Ba3Hf2InO9 in P-3m1, #164 | DFT-PBEsol | density of states within about 0.4 eV of the Fermi energy: 0.701 states/eV per atom
Mg2RhAu in P4/mmm, (110) surface, 6.9 Å film | HISS+SOC (remark: doubtful: it includes the strain energy of another functional's geometry) | surface energy per unit area: 1.33 J/m²